Calculated properties

r2SCAN gives P at the Si site with added H near the interface of a HfO₂/SiO₂ bilayer on Si₀.₇₅Ge₀.₂₅(001) strained to match Si (7.3 Å into Si₀.₇₅Ge₀.₂₅ from interface 1 (top (001) face of Si₀.₇₅Ge₀.₂₅, in contact with SiO₂)) (remark: one site in one model; the passivant doesn't stay bonded at the defect; its depth differs with its charge; not checked against measurements) an Eb (>0 bound) vs. interstitial H at 6.6 Å in Si₀.₇₅Ge₀.₂₅, EF = E_VBM(Si₀.₇₅Ge₀.₂₅) of -0.12 eV, a dissociation energy to interstitial H 6.6 Å inside the Si₀.₇₅Ge₀.₂₅, Fermi level at the middle of the Si₀.₇₅Ge₀.₂₅ band gap of 0.45 eV and a hydrogen binding energy (> 0 if bound) relative to the interstitial 6.6 Å within Si₀.₇₅Ge₀.₂₅, EF at the CBM of Si₀.₇₅Ge₀.₂₅ of 0.46 eV.